Within r2SCAN+D4, SbSe2Br7 (space group P21/m) is found to have a ΔE$_{f}$ of -0.25 eV per atom.